Simulation summary

W2NiO6 [P4_2/mnm, tetragonal] by r2SCAN -> shear modulus of elasticity 119 GPa, tensile modulus 305 GPa
K4Rb3Cs2As3 [P-3m1, trigonal] by r2SCAN+rVV10 -> shear modulus of elasticity 9.5 GPa, tensile modulus 24.2 GPa
Al5Sc2Y3B20 [Cmmm, orthorhombic] by r2SCAN -> shear modulus of elasticity 158 GPa, tensile modulus 369 GPa
cubic Laves phase Au2Na by r2SCAN -> shear modulus of elasticity 31 GPa, tensile modulus 82 GPa